{"compound": "cubic molybdenum (Mo)", "space_group": "Im3̄m, No. 229", "system": "(100) cleavage through a layer of substitutional Mn on Mo sites, 2.52 Mn per nm² or 1 per 4 primitive cells of the plane, neutral cell, cut between atomic planes 1.58 Å apart", "method": "RPBE on rescaled r²SCAN geometries", "remark": "the same calculation in r2SCAN missed its lab check; may be of another magnetic state", "relaxed ΔW_sep per Mn atom (bulk-to-surface E_seg, negative if embrittling) [eV]": -1.01, "change in relaxed work of separation ΔW_sep/W_sep,0 relative to the pure crystal [%]": -6.8}